Simulation summary

TiGa3 (001) deposited on Mg2NF (001) by r²SCAN+rVV10 with HSE06 band edges (remark: this method failed a lab check: a barrier's change between two metals on one substrate) → Schottky barrier height for electrons 1.46 eV, Schottky barrier height for holes 2.21 eV